Calculated properties

Crystal & System & Method & Remark & Result \\
\hline
thermal ALD of CuAl2 on Al-terminated θ-CuAl2(001) from Cu(hfac)2, then Al(N(CH3)2)3, then H2 & doses: 10 Pa for 2 s then 100 Pa for 10 s then 100 Pa for 10 s, with 5 s purges, hfac: hexafluoroacetylacetonate & a mean-field microkinetic model on r2SCAN+rVV10//rev-vdW-DF2 (worse than guessing on published processes) & this model missed its lab check; the precursor already loosens a ligand as it lands; the model has no sink for the precursor's carbon, so any that stays limits growth; saturation is unsure, as dense layers rebuild the surface; no growth of CuAl2, with solid Al2O3 favoured; that may be false, as this functional puts deposition too far uphill & net Al loading per cycle at T = 100 °C 0.00 atoms/nm²; net Cu loading per cycle at T = 100 °C 0.00 atoms/nm² \\
amorphous SiO$_{2}$ with 4.1 OH groups/nm² & N atom (in a molecule with no bond to the surface; bonded to 3 C; accepting an H bond from O) of intact adsorbed NEt3, adsorption density 0.69 nm⁻² & HSE06 ΔSCF on r2SCAN+rVV10 geometries & its lab check passed, but had no case like this; one small patch, and a learned potential made the glass; the surface is metastable, as it has a lower form; at best metastable, as a reacted form is lower & N 1s BE (vs. E$_{vac}$ of the adsorbate-free surface, one-point calibration to experiment) 404.89 eV \\
reaction Ni(iPr-amd)2* → Ni(iPr-amd)* + iPr-amd* on Al/Ni-terminated NiAl(110) precovered with 0.6 iPr-amd per nm² & 1.64 nm² cell, iPr-amd: N,N'-diisopropylacetamidinate & rev-vdW-DF2 & this method missed its lab check on clean surfaces' barriers; the barrier may be far too high, as the top wasn't joined to the reactant; any barrier to entering the layer is left out; no saddle, as the path falls straight to the products & highest energy on the proposed pathway, relative to the vapour-phase reactant -0.80 eV \\
the gas-phase dissociation Ir(MeCp)(CO)⁺ → Ir(MeCp) + CO⁺ & - & ωB97M-V//ωB97X-D3(BJ) & not checked against measurements & D(0 K) 10.34 eV \\
H-terminated 4H-SiC(0001) with bilayer steps & reaction NH2(g) + H* → NH3(g) (abstraction by a radical) at a surface C atom at a step's edge, 2.62 nm² slab cell & ωB97M-V//r2SCAN+rVV10 & not checked against measurements & adsorption energy of the reactant before it reacts (negative values mean binding) -0.24 eV; reaction energy from separated reactants to separated products -0.31 eV; energy of the adsorbed products relative to the separated reactants, before desorption -0.58 eV; product desorption energy 0.27 eV \\
bare GaN(10-10) surface & surface Ga atom (bonded to 3 N, and to N of the adsorbate; 0.1 Å above the adsorbate-free surface's top heavy atom) beside the adsorbed product of the step SiMe3(NMe2) → SiMe3* + NMe2*, adsorption density 1.01 nm⁻² & HSE06 ΔSCF on r2SCAN+rVV10 geometries & its lab check passed, but had no case like this; the product may have lower forms & ΔBE(Ga 2p3/2) vs. the substrate peak 0.21 eV \\
amorphous InGaZnO$_{4}$ cooled from the melt at 3 K/ps & O atom (bonded to 2 In, 1 Ga and 1 Zn; 3.77 Å from the defect) at an O vacancy holding one H (charge +1; as H on metal; the missing O was bonded to 1 In, 1 Ga and 2 Zn; nearest metals Zn at 1.7 Å, Zn at 1.8 Å, Ga at 2.1 Å, In at 3.0 Å and Zn at 3.2 Å) & r2SCAN & not checked against measurements; a learned potential made the glass; includes a lasting rearrangement of the glass; without the cell's charged background, about 0.2 eV higher per unit of positive charge; with the core hole its sign may differ & O 1s binding energy shift in the initial-state approximation, relative to the O mean in the pristine film 0.74 eV; O 1s BE shift (initial state only, same atom, defective minus pristine) 0.38 eV \\
the gas-phase dissociative electron attachment e⁻ + MnCp2 → MnCp + Cp⁻ & - & ωB97M-V//ωB97X-D3(BJ) & not checked against measurements; a ground state's spin is unsure & E$_{th}$ (thermochemical, 0 K) 1.27 eV \\